crystal  symmetry  method  mean distance from the Lu site to its 9 nearest neighbours [Å]
LuI3O9  P2_1/c  PBEsol  2.433